DFT-HSE06 run on Zn-on-Hf substitutional defect near the amorphous HfO2/amorphous In3GaZn2O8 heterointerface, interface 2, depth 1.7 Å into a-HfO2, 6 oxygen neighbors (remark: one site in one model) finished: net magnetic moment (spin only) in charge state +1 = 1 μB, shortest interatomic distance from the Zn atom to a bonded neighbour, O, charge state +1 = 1.919 Å, IAO atomic charge of Zn for the defect in charge state +1 = 1.54 e, Hirshfeld spin population of the most spin-polarized atom, O, charge state +1 = 0.68 μB
DFT-HSE06 run on a Si dangling bond (backed by three Si) with B in place of the Si near the interface of nitrided SiO2 on Si(001), 1.4 Å into the Si from interface 1 (remark: one site in one model) finished: net magnetic moment (spin only) in charge state 0 = 0.00 μB, shortest interatomic distance from the B atom to a bonded neighbour, Si, charge state 0 = 2.011 Å, IAO atomic charge of B for the defect in charge state 0 = -0.42 e
DFT-HSE06 run on near-interfacial V_O in an amorphous La2O3/HfO2 bilayer, both layers amorphous, mixed Hf/La coordination (3 Hf, 1 La), 1.3 Å inside a-HfO2 from interface 1 (remark: one site in one model; the defect moves or rebonds away from this site) finished: net magnetic moment (spin only) in charge state +2 = 0.00 μB, shortest Hf-La internuclear distance across the vacancy with the defect in charge state +2 = 3.32 Å
DFT-HSE06 run on C vacancy near the 4H-SiC/nitrided SiO2 interface, polar faces, 0.8 Å into the 4H-SiC from interface 2, the C face, (000-1), of 4H-SiC against nitrided SiO2, at a site bonded to 1 O + 3 Si (remark: one site in one model) finished: net magnetic moment (spin only) in charge state +1 = 1 μB, shortest O-Si internuclear distance across the vacancy with the defect in charge state +1 = 1.68 Å, Hirshfeld spin population of the most spin-polarized atom, Si, charge state +1 = 0.26 μB
DFT-HSE06 run on hydrogen interstitial close to the amorphous Al2O3/amorphous Si3N4 interface, amorphous Si3N4 layer, 3.8 Å away from interface 2, bonded to 1 nitrogen when the charge is +1 and to 1 silicon when it is -1 (remark: one site in one model; its depth differs with its charge) finished: net magnetic moment (spin only) in charge state -1 = 0.00 μB, shortest interatomic distance from the H atom to a bonded neighbour, Si, charge state -1 = 1.466 Å, IAO atomic charge of H for the defect in charge state -1 = -0.14 e
HSE06+D3(BJ) run on an O vacancy near the interface of amorphous Al2O3 on monolayer MoS2, 2.6 Å into the amorphous Al2O3 from interface 2, at a site bonded to 3 Al (remark: one site in one model) finished: net magnetic moment (spin only) in charge state 0 = 0.00 μB, shortest Al–Al internuclear distance across the vacancy with defect charge q = 0 = 2.76 Å
DFT-HSE06 run on O vacancy with 2 N in place of 2 O beside it near the interface of monoclinic HfO2(001) on amorphous SiO2, 0.7 Å inside the m-HfO2 layer, measured from interface 1 (remark: one site in one model; involves a charge at which two N have bonded as N2 or its anion; the defect moves or rebonds away from this site) finished: net magnetic moment (spin only) in charge state +4 = 0.00 μB
DFT-HSE06 run on Zn-on-Al substitutional defect near the amorphous Al2O3/amorphous In3GaZn2O8 heterointerface, interface 2, depth 1.2 Å into a-Al2O3, 4 oxygen neighbors (remark: one site in one model) finished: net magnetic moment (spin only) in charge state -1 = 0.00 μB, shortest interatomic distance from the Zn atom to a bonded neighbour, O, charge state -1 = 1.893 Å, IAO atomic charge of Zn for the defect in charge state -1 = 1.54 e
DFT-HSE06 run on N_O with added H near the a-HfO2/a-InGaZn4O7 interface, 0.5 Å deep in a-InGaZn4O7, measured from interface 1 (remark: one site in one model; the passivant doesn't stay bonded at the defect; its depth differs with its charge) finished: net magnetic moment (spin only) in charge state +6 = 0.00 μB
DFT-HSE06 run on near-interfacial V_O in an amorphous La2O3/SiO2 bilayer, both layers amorphous, interface 1, depth 3.3 Å into a-SiO2, 2 silicon neighbors (remark: one site in one model) finished: net magnetic moment (spin only) in charge state -2 = 0.00 μB, shortest Si–Si internuclear distance across the vacancy with defect charge q = -2 = 2.48 Å
DFT-HSE06 run on interstitial O near the interface of amorphous SiO2 on amorphous InGaZnO4 (model 2), 6.3 Å into the amorphous InGaZnO4 from interface 2, bonded to 1 Ga + 1 In + 1 Zn at charge +2, bonded to 1 Ga + 1 In + 1 Zn at charge -2 (remark: one site in one model; the defect moves or rebonds away from this site; its depth differs with its charge) finished: net magnetic moment (spin only) in charge state -1 = 1 μB, shortest interatomic distance from the O atom to a bonded neighbour, Ga, charge state -1 = 1.860 Å, IAO atomic charge of O for the defect in charge state -1 = -0.97 e, Hirshfeld spin population of the most spin-polarized atom, O, charge state -1 = 0.48 μB
HSE06+D3(BJ) run on Mo on Si's site near the interface of amorphous SiO2 on monolayer MoS2, 3.1 Å into the amorphous SiO2 from interface 2, at a site bonded to 4 O (remark: one site in one model) finished: net magnetic moment (spin only) in charge state 0 = 2 μB, shortest interatomic distance from the Mo atom to a bonded neighbour, O, charge state 0 = 1.889 Å, IAO atomic charge of Mo for the defect in charge state 0 = 1.67 e, Hirshfeld spin population of the most spin-polarized atom, Mo, charge state 0 = 1.63 μB
DFT-HSE06 run on calcium atom replacing tungsten in a free-standing 2H-WSe2 monolayer (remark: the spin is unsure; may be a broken-symmetry spin state; such sites, shapes and spins missed their lab check) finished: net spin magnetic moment (q = -1) = 1 μB, net spin magnetic moment (q = -2) = 0.0 μB
DFT-HSE06 run on Os_Pt defect in a free-standing 1T-PtS2 monolayer (remark: such sites, shapes and spins missed their lab check) finished: net spin magnetic moment (q = +1) = 3 μB, d(Os–S) to the nearest neighbour at q = +1 = 2.38 Å, Bader net charge on osmium in charge state +1 = 1.21 e, net spin magnetic moment (q = 0) = 2 μB, d(Os–S) to the nearest neighbour at q = 0 = 2.39 Å, Bader net charge on osmium in charge state 0 = 1.09 e
DFT-HSE06 run on a Si dangling bond (backed by three N) with added Cl near the interface of Si3N4 on the polar faces of Al0.25Ga0.75N, 5.1 Å into the amorphous Si3N4 from interface 2, the N face, (000-1), of Al0.25Ga0.75N against Si3N4 (remark: one site in one model) finished: net magnetic moment (spin only) in charge state 0 = 0.00 μB, shortest interatomic distance from the Cl atom to a bonded neighbour, Si, charge state 0 = 1.990 Å, IAO atomic charge of Cl for the defect in charge state 0 = -0.21 e
DFT-HSE06 run on N on O's site with added H near the interface of amorphous Al2O3 on amorphous InGa3Zn2O8, 0.2 Å into the amorphous InGa3Zn2O8 from interface 1 (remark: one site in one model; the passivant doesn't stay bonded at the defect; its depth differs with its charge) finished: net magnetic moment (spin only) in charge state +3 = 1 μB, Hirshfeld spin population of the most spin-polarized atom, N, charge state +3 = 0.61 μB
DFT-HSE06 run on interstitial H near the interface of ZrO2/SiO2 on Si(001), 0.4 Å into the amorphous ZrO2 from interface 2, the first interface of SiO2 with ZrO2, bonded to 1 O at charge +1, bonded to 2 Zr at charge -1 (remark: one site in one model; its depth differs with its charge) finished: net magnetic moment (spin only) in charge state -1 = 0.00 μB, shortest interatomic distance from the H atom to a bonded neighbour, Zr, charge state -1 = 1.905 Å, IAO atomic charge of H for the defect in charge state -1 = -0.21 e
DFT-HSE06 run on F-decorated V_N near the interface between SiO2 and the polar Al0.25Ga0.75N surfaces, 1.3 Å inside Al0.25Ga0.75N from interface 1, where its (0001) metal face meets SiO2 (remark: one site in one model) finished: net magnetic moment (spin only) in charge state +1 = 1 μB, shortest interatomic distance from the F atom to a bonded neighbour, Al, charge state +1 = 1.852 Å, IAO atomic charge of F for the defect in charge state +1 = -0.48 e, Hirshfeld spin population of the most spin-polarized atom, Ga, charge state +1 = 0.53 μB
DFT-HSE06 run on As vacancy with added NH near the interface of Al2O3 on cation-terminated In0.5Ga0.5As(001), 2.0 Å from interface 1 into the In0.5Ga0.5As, whose upper (001) face is cation-terminated and abuts Al2O3 (remark: one site in one model) finished: net magnetic moment (spin only) in charge state +1 = 0.00 μB
DFT-HSE06 run on interstitial O near the interface of HfO2 on Ge(001), 1.1 Å into the Ge from interface 1, the upper (001) face of Ge against HfO2, bonded to 2 Ge at charge +2, bonded to 1 Ge + 1 Hf at charge -2 (remark: one site in one model; its rebonding leaves an atom further out short of a bond; its depth differs with its charge) finished: net magnetic moment (spin only) in charge state -2 = 0.00 μB, shortest interatomic distance from the O atom to a bonded neighbour, Ge, charge state -2 = 1.743 Å, IAO atomic charge of O for the defect in charge state -2 = -0.84 e
DFT-HSE06 run on platinum substituting for silicon with added hydrogen close to the interface between Si4O5N2 and Si(001), in the silicon, 3.4 Å away from interface 1 (remark: one site in one model) finished: net magnetic moment (spin only) in charge state -2 = 1 μB, Hirshfeld spin population of the most spin-polarized atom, Pt, charge state -2 = 0.26 μB
DFT-HSE06 run on oxygen interstitial close to the amorphous HfO2/amorphous In2O3 interface, layer: amorphous HfO2, distance from interface 2: 0.3 Å, bonded atoms: 1 Hf + 2 O (charge +2), 3 Hf (charge -2) (remark: one site in one model) finished: net magnetic moment (spin only) in charge state +2 = 0.00 μB, shortest interatomic distance from the O atom to a bonded neighbor, O, charge state +2 = 1.410 Å, IAO atomic charge of O for the defect in charge state +2 = -0.01 e
DFT-HSE06 run on in-layer Mo interstitial defect in free-standing ML 2H-WS2 (remark: the same atoms are lower as another defect; such sites, shapes and spins missed their lab check) finished: net spin magnetic moment (q = -1) = 1 μB, d(Mo–W) to the nearest neighbour at q = -1 = 2.24 Å, Bader net charge on molybdenum in charge state -1 = 0.90 e
DFT-HSE06 run on bismuth atom replacing molybdenum in a free-standing 2H-MoSe2 monolayer (remark: the spin is unsure; such sites, shapes and spins missed their lab check) finished: net spin magnetic moment (q = +1) = 2 μB
DFT-HSE06 run on As on Ga's site in free-standing monolayer GaSe (remark: such sites, shapes and spins missed their lab check) finished: net spin magnetic moment (q = -2) = 0.0 μB, d(As–Ga) to the nearest neighbour at q = -2 = 2.40 Å, Bader net charge on arsenic in charge state -2 = -0.24 e
DFT-r2SCAN run on interstitial Co atom in a-SiOₓ (x = 1.5), charge state +1, averaged over cells (remark: the glass is a bond-switching model) finished: net spin moment at the start of migration = 1 μB, shortest interatomic distance to Co in the initial state of migration = 2.09 Å, strain energy of the glass in the initial state of migration = 2.27 eV
DFT-HSE06 run on Ga-on-Hf substitutional defect near the amorphous HfO2/amorphous InGa3Zn2O8 heterointerface, interface 1, depth 1.9 Å into a-HfO2, 6 oxygen neighbors (remark: one site in one model) finished: net magnetic moment (spin only) in charge state 0 = 1 μB, shortest interatomic distance from the Ga atom to a bonded neighbour, O, charge state 0 = 1.900 Å, IAO atomic charge of Ga for the defect in charge state 0 = 1.02 e, Hirshfeld spin population of the most spin-polarized atom, O, charge state 0 = 0.46 μB